Calculated properties

* Ga5AlN6 (P3m1), P at the N position (site 5 of 6), 1-in-24 replacement: DFT (PBE) theoretical widest DOS gap near the Fermi level EF 1.504 eV, theoretical highest occupied to lowest unoccupied eigenvalue gap 1.504 eV
* dicalcium nitride(11-20) surface (R-3m), 9.0-Å-thick slab: r²SCAN+D4 (remark: doubtful: it includes the strain energy of another functional's geometry) γ_surf 1.0 J m-2
* orthorhombic lithium thiogallate, neutral S-site vacancy (site 1 of 2), vs. pure elements, 32 atoms/cell: SevenNet-0 (machine-learned potential) E_form 2.6 eV
* silicon carbide(010) surface (Cm), 5.6-Å-thick slab: DFT (PBE) mean distance to the closest neighbouring atom 1.688 Å, film thickness t from the outermost nuclear positions 4.657 Å, shortest interatomic distance 1.412 Å